## tetragonal Fe7Co in I4/mmm, Fe-site Pt (site 1 of 3), 1 of 28 replaced
DFT (r2SCAN) results
remark: doubtful: it includes the strain energy of another functional's geometry
ΔE_sub: -1.13 eV

## Cd7ZnS8 in Amm2, In substituting for Cd (site 2 of 5), 1 in 14
DFT (r2SCAN) results
ΔE_sub: 0.99 eV

## cubic ScTaRuIr in F-43m, Ta-site Hf, 1 of 8 replaced
r2SCAN+SOC results
ΔE_sub: -1.20 eV

## Zr3O in P6322, Br substituting for O, 1 in 6
r2SCAN+rVV10 results
ΔE_sub: 5.91 eV

## Mg3BN3 in P4/mmm, In substituting for Mg (4-fold site), 1 in 24
PET-OMat-S (machine-learned potential) results
ΔE_sub: 1.70 eV

## MgSc2GeO6 in R3, Zr substituting for Sc (site 1 of 2), 1 in 14
vdW-DF-cx results
remark: doubtful: it includes the strain energy of another functional's geometry
ΔE_sub: 2.38 eV

## HfGe2SiO8 in Pm, Sb substituting for Si, 1 in 4
DFT (r2SCAN) results
ΔE_sub: 4.97 eV

## Nb2AlC MAX phase in P63/mmc, C-site Se, 1 of 8 replaced
hybrid DFT (HSE06) results
ΔE_sub: 3.97 eV